Calculated properties

crystal, case, method, remark, result
aluminium antimonide, Fe dopant on an Al site, HSE06, -, "d_min(Fe–Sb), q = 0 2.64 Å; distance of the Fe atom from the lattice site, charge 0 0.04 Å; d_min(Fe–Sb), q = -1 2.65 Å; distance of the Fe atom from the lattice site, charge -1 0.05 Å"
indium(III) antimonide, interstitial Fe, DD-RSH-CAM, this charge state isn't settled, "d_min(Fe–Sb), q = +2 2.81 Å"